Calculated properties

With r²SCAN+rVV10, we obtain for a freestanding Ga₂O₃ membrane with (2̄01) faces and 6 cation layers, taken from the β polymorph (C2/m) (Miller indices referred to a 12.2 × 3.0 × 5.8 Å cell, under +2% biaxial strain, clean surfaces) (remark: not checked against measurements) a bulk stress σxx at the same strain (x along the 3.10 Å in-plane cell edge, tension positive) of 7.45 GPa, an in-plane stress σ orthogonal to the 3.10 Å cell vector (bulk reference at the same strain, + tensile, − compressive) of 5.71 GPa, an absolute in-plane shear stress of the equally strained bulk along the 3.10 Å lattice vector of 0.01 GPa, a surface stress fxx (x along the 3.10 Å cell edge, tensile > 0) of -2.34 N/m, a surface stress component perpendicular to the 3.10 Å axis (positive in tension) of -1.17 N/m and a magnitude of the surface shear stress along the 3.10 Å cell edge of 0.01 N/m.